Computed values

1. Al₅P₄As in R3m, on the lattice of Ga5P4As: HSE06 calculated E_g 1.99 eV
2. ScAuAg in P4/mmm: r²SCAN calculated E_g 0.00 eV
3. Ag₂Ga₂TeSe₃ in C2: HSE06 calculated E_g 1.32 eV
4. TiTaCu in P4/nmm: GAM calculated E_g 0.00 eV